Hf$_3$ZrS$_4$Se$_4$ (space group P3m1), ε$_{biax}$ = +2.4% in the (0001) plane, all other strains zero / PET-OMat-S+D3(BJ) (machine-learned potential) / total energy per atom referenced to zero strain 12.42 meV/atom / average in-plane stress (σ$_{xx}$ + σ$_{yy}$)/2 (tensile > 0) 3.392 GPa